{"formula": "orthorhombic MnPt4CoNi3", "sg": "Imm2", "case": "(001) biaxial strain, ε = +3%", "xc": "DFT (PBEsol)", "distance from Ni to its farthest first-shell neighbor [angstrom]": 2.818, "perpendicular strain ε⊥ along the (001) normal [%]": -2.147}
{"formula": "orthorhombic MnFe3Pd3Ni", "sg": "Pmm2", "case": "(001) biaxial strain, ε = +0.8%", "xc": "DFT (r2SCAN)", "distance from Ni to its farthest first-shell neighbor [angstrom]": 2.745, "perpendicular strain ε⊥ along the (001) normal [%]": -0.590}
{"formula": "monoclinic Co4NiCu5", "sg": "Cm", "case": "(100) biaxial strain, ε = +2.4%", "xc": "DFT (PBEsol)", "distance from Ni to its farthest first-shell neighbor [angstrom]": 2.596, "perpendicular strain ε⊥ along the (100) normal [%]": -2.014}
{"formula": "orthorhombic Ni3Fe", "sg": "Pmmn", "case": "(001) biaxial strain, ε = -1%", "xc": "DFT (PBEsol)", "distance from Ni to its farthest first-shell neighbor [angstrom]": 2.496, "perpendicular strain ε⊥ along the (001) normal [%]": 0.858}
{"formula": "orthorhombic Ni5Cu2Au2", "sg": "Immm", "case": "(001) biaxial strain, ε = +2%", "xc": "DFT (PBEsol)", "distance from Ni to its farthest first-shell neighbor [angstrom]": 2.678, "perpendicular strain ε⊥ along the (001) normal [%]": -1.630}
{"formula": "orthorhombic ZrNiGe", "sg": "Pnma", "case": "under uniaxial strain of +2% in the [100] direction", "xc": "DFT (r2SCAN)", "distance from Ni to its farthest first-shell neighbor [angstrom]": 3.161, "average transverse strain [%]": -0.498}
{"formula": "orthorhombic Hf2ZrNi4Si4", "sg": "Immm", "case": "under uniaxial strain of +1% in the [001] direction", "xc": "DFT (r2SCAN)", "distance from Ni to its farthest first-shell neighbor [angstrom]": 2.801, "average transverse strain [%]": -0.218}
{"formula": "orthorhombic Co2Ni3Al3", "sg": "Amm2", "case": "at a pressure of 2.5 GPa", "xc": "DFT (PBEsol)", "distance from Ni to its farthest first-shell neighbor [angstrom]": 2.933, "relative change in volume ΔV/V0 [%]": -1.270}
{"formula": "Y2Ni8SiGe", "sg": "Immm", "case": "+1% biaxial strain in the (001) plane", "xc": "DFT (r2SCAN)", "distance from Ni to its farthest first-shell neighbor [angstrom]": 2.919, "perpendicular strain ε⊥ along the (001) normal [%]": -0.766}
{"formula": "monoclinic FeNi2Te4", "sg": "C2/m", "case": "(100) biaxial strain, ε = +0.5%", "xc": "DFT (PBEsol)", "distance from Ni to its farthest first-shell neighbor [angstrom]": 2.729, "perpendicular strain ε⊥ along the (100) normal [%]": -0.509}